First-principles data

1. alpha-quartz GeO₂, cadmium replacing germanium (CdGe), growth conditions chosen to minimise the dopant's formation energy, chemical potentials of -1.98 eV (Cd) and -3.08 eV (Ge) referenced to the elements: r2SCAN with HSE06 band edges + a polaron self-interaction correction (remark: not converged with the cell's size; not checked against measurements) formation energy with Fermi level at valence band top (charge -1) 7.53 eV, formation energy with Fermi level in mid gap 4.79 eV
2. WO₃ (P2₁/c, No. 14), erbium replacing tungsten (ErW), growth conditions chosen to minimise the dopant's formation energy, chemical potentials of -8.67 eV (Er) and -5.96 eV (W) referenced to the elements: r2SCAN with HSE06 band edges (remark: the guest's 4f shell is frozen; not checked against measurements) formation energy with Fermi level at valence band top (charge +1) 4.42 eV, formation energy with Fermi level at valence band top (charge 0) 5.40 eV, formation energy with Fermi level at valence band top (charge -3) 9.62 eV, formation energy with Fermi level in mid gap 4.97 eV
3. α-AlF3 (R-3c), interstitial Ag, in the growth that favours it most, with chemical potentials relative to the elements of 0 eV for Ag: r2SCAN with HSE06 band edges (remark: a lower state may be missing; the guest may have taken a host atom's site; not checked against measurements) formation energy with Fermi level at valence band top (charge -1) 14.97 eV
4. C-type Dy₂O₃, ruthenium in an interstitial position (Ruᵢ), atoms exchanged with reservoirs of the pure elements: HSE (remark: a lower state may be missing; a hybrid suits this metal reservoir poorly; the guest's 4f shell is frozen; not checked against measurements) formation energy with Fermi level at valence band top (charge 0) 5.00 eV, formation energy with Fermi level at valence band top (charge -2) 14.78 eV
5. InAlP2 (P-4m2), interstitial C, in the growth that favours it most, with chemical potentials relative to the elements of 0 eV for C: r2SCAN with HSE06 band edges (remark: a lower state may be missing; the defect may not keep this charge in a larger cell; an unsure finite-size correction; not checked against measurements) formation energy with Fermi level at valence band top (charge +3) 3.72 eV
6. ZnMgO₂ (Pmc2₁, No. 26), chromium replacing magnesium (CrMg), ordered alloy, at the chemical-potential limit that minimizes the defect formation energy, μ_Cr = -1.46 eV and μ_Mg = -2.66 eV referenced to the elements: r2SCAN with HSE06 band edges (remark: the host itself is unstable; the chemical potentials are unsure; the defect may not keep this charge in a larger cell; an unsure finite-size correction; not checked against measurements) formation energy with Fermi level at valence band top (charge +4) -3.13 eV
7. tetragonal MgF₂, silver in an interstitial position (Agᵢ), dopant-favourable growth limit, μ_Ag − μ_Ag(elemental) = 0 eV: r2SCAN with HSE06 band edges (remark: a lower state may be missing; the guest may have taken a host atom's site; not checked against measurements) formation energy with Fermi level at valence band top (charge +1) -0.68 eV, formation energy with Fermi level at valence band top (charge -1) 13.84 eV, formation energy with Fermi level in mid gap 4.06 eV
8. ZrSiO4 (I41/amd), interstitial Mo, in the growth that favours it most, with chemical potentials relative to the elements of 0 eV for Mo: r2SCAN with HSE06 band edges (remark: a lower state may be missing; an unsure finite-size correction; not checked against measurements) formation energy with Fermi level at valence band top (charge +6) -9.52 eV, formation energy with Fermi level at valence band top (charge +5) -8.79 eV, formation energy with Fermi level at valence band top (charge +4) -6.64 eV, formation energy with Fermi level at valence band top (charge +3) -4.62 eV
9. AlGaSb₂ (P4̄m2, No. 115), rhodium replacing aluminum (RhAl), ordered alloy, at the chemical-potential limit that minimizes the defect formation energy, μ_Rh = -1.83 eV and μ_Al = -0.48 eV referenced to the elements: r2SCAN+rVV10 with HSE06 band edges (remark: a lower state may be missing; not checked against measurements) formation energy with Fermi level at valence band top (charge +1) 2.62 eV, formation energy with Fermi level at valence band top (charge 0) 3.03 eV, formation energy with Fermi level in mid gap 3.03 eV
10. AlGa₇As₈ (F4̄3m, No. 216), tin replacing arsenic (SnAs), site 16e of an ordered alloy, 4 Ga neighbours, ⟨d⟩ = 2.46 Å, most favourable growth regime, elemental-referenced chemical potentials of 0 eV (Sn) and -0.9 eV (As): r2SCAN with HSE06 band edges (remark: not checked against measurements) formation energy with Fermi level at valence band top (charge 0) 1.28 eV, formation energy with Fermi level at valence band top (charge -1) 1.57 eV, formation energy with Fermi level in mid gap 0.83 eV
11. Zn₄SeS₃ (P4̄3m, No. 215), tungsten in an interstitial position (Wᵢ), ordered structure, atoms exchanged with the bulk elements: HSE (remark: a lower state may be missing; a hybrid suits this metal reservoir poorly; not checked against measurements) formation energy with Fermi level at valence band top (charge -1) 9.54 eV
12. rhombohedral LaAlO3 (R-3c), Ga on La's site, in the growth that favours it most, with chemical potentials relative to the elements of -0.17 eV for Ga and -4.74 eV for La: r2SCAN with HSE06 band edges + a polaron self-interaction correction (remark: not checked against measurements) formation energy with Fermi level at valence band top (charge +1) 1.93 eV
13. triclinic Ge4SeS3 (P-1), gadolinium incorporated on the germanium sublattice, an ordered alloy, on the 2i site with 3 S neighbours at a mean 2.44 Å, with chemical potentials relative to the elements of 0 eV for Gd and 0 eV for Ge: r2SCAN+rVV10 with HSE06 band edges (remark: not converged with the cell's size; the guest's 4f shell is frozen; not checked against measurements) formation energy with Fermi level at valence band top (charge +1) -4.81 eV, formation energy with Fermi level in mid gap -4.00 eV
14. Si₂CN₄ (Aea2, No. 41), hydrogen replacing nitrogen (HN), site 8b (1 × C at mean 1.21 Å), chemical potentials Δμ(H) = -0.71 eV and Δμ(N) = 0 eV referenced to the elements: r2SCAN with HSE06 band edges (remark: the host itself is unstable; the chemical potentials are unsure; an unsure finite-size correction; not checked against measurements) formation energy with Fermi level at valence band top (charge -3) 17.76 eV, formation energy with Fermi level at valence band top (charge -4) 23.90 eV
15. ferroelectric TaLiO₃, silver replacing tantalum (AgTa), growth conditions chosen to minimise the dopant's formation energy, chemical potentials of 0 eV (Ag) and -8.51 eV (Ta) referenced to the elements: r2SCAN with HSE06 band edges (remark: not checked against measurements) formation energy with Fermi level at valence band top (charge -2) 9.01 eV, formation energy with Fermi level at valence band top (charge -3) 11.79 eV, formation energy with Fermi level at valence band top (charge -4) 15.25 eV, formation energy with Fermi level in mid gap 3.57 eV
16. rhombohedral Bi₂Se₃ (R3̄m, No. 166), manganese in an interstitial position (Mnᵢ), dopant-favourable growth limit, μ_Mn − μ_Mn(elemental) = -1.26 eV: r2SCAN+rVV10 with HSE06 band edges (remark: a lower state may be missing; not checked against measurements) formation energy with Fermi level at valence band top (charge +3) -0.46 eV, formation energy with Fermi level at valence band top (charge +2) -0.69 eV, formation energy with Fermi level in mid gap 0.12 eV
17. BN (F4̄3m, No. 216), platinum replacing boron (PtB), atoms exchanged with reservoirs of the pure elements: HSE (remark: not converged with the cell's size; a hybrid suits this metal reservoir poorly; not checked against measurements) formation energy with Fermi level at valence band top (charge -3) 26.98 eV
18. tetragonal TiBaO₃ (P4mm, No. 99), ruthenium in an interstitial position (Ruᵢ), atoms exchanged with reservoirs of the pure elements: HSE (remark: the perfect host is probably unstable at 0 K; a lower state may be missing; a hybrid suits this metal reservoir poorly; not checked against measurements) formation energy with Fermi level at valence band top (charge +2) 0.00 eV
19. MgAl2O4 spinel (Fd-3m), interstitial Pd, in the growth that favours it most, with chemical potentials relative to the elements of 0 eV for Pd: r2SCAN with HSE06 band edges (remark: a lower state may be missing; an unsure finite-size correction; not checked against measurements) formation energy with Fermi level at valence band top (charge +3) -1.35 eV
20. Zn₃MgSe₄ (P4̄3m, No. 215), bismuth replacing magnesium (BiMg), ordered alloy, at the chemical-potential limit that minimizes the defect formation energy, μ_Bi = 0 eV and μ_Mg = -2.23 eV referenced to the elements: r2SCAN with HSE06 band edges (remark: not checked against measurements) formation energy with Fermi level at valence band top (charge +1) -0.26 eV, formation energy with Fermi level at valence band top (charge -1) 4.69 eV, formation energy with Fermi level at valence band top (charge -2) 8.00 eV, formation energy with Fermi level in mid gap 1.06 eV
21. Al8SbAs7 (F-43m), interstitial Ti, an ordered alloy, in the growth that favours it most, with chemical potentials relative to the elements of -1.11 eV for Ti: r2SCAN with HSE06 band edges (remark: a lower state may be missing; an unsure finite-size correction; not checked against measurements) formation energy with Fermi level at valence band top (charge +4) 1.19 eV, formation energy with Fermi level at valence band top (charge +3) 1.05 eV
22. GaInZnO₄ (R3m, No. 160), fluorine in an interstitial position (Fᵢ), atoms exchanged with reservoirs of the pure elements: HSE (remark: a lower state may be missing; not checked against measurements) formation energy with Fermi level at valence band top (charge +1) -0.02 eV
23. ZnTe (F4̄3m, No. 216), iridium replacing zinc (IrZn), growth conditions chosen to minimise the dopant's formation energy, chemical potentials of 0 eV (Ir) and -0.56 eV (Zn) referenced to the elements: r2SCAN+rVV10 with HSE06 band edges (remark: not checked against measurements) formation energy with Fermi level at valence band top (charge +2) 1.78 eV, formation energy with Fermi level at valence band top (charge +1) 1.96 eV, formation energy with Fermi level at valence band top (charge 0) 2.41 eV, formation energy with Fermi level at valence band top (charge -1) 3.76 eV, formation energy with Fermi level at valence band top (charge -2) 6.01 eV, formation energy with Fermi level in mid gap 2.41 eV
24. Aurivillius-phase Ta₂Bi₂SrO₉ (Cmc2₁, No. 36), carbon replacing oxygen (CO), at the 8b Wyckoff position, CN = 1 (Ta), d_avg = 1.89 Å, growth conditions most favourable for incorporation, Δμ(C) = -0.5 eV, Δμ(O) = -2.25 eV, zero = pure element: r2SCAN with HSE06 band edges (remark: a lower state may be missing; not checked against measurements) formation energy with Fermi level at valence band top (charge +4) -6.65 eV, formation energy with Fermi level at valence band top (charge 0) 5.45 eV, formation energy with Fermi level at valence band top (charge -2) 10.64 eV